Computed values

HSE06 gives ZrLaN₂I in P2₁/m (under 2 GPa) a calculated band gap of 2.9 eV.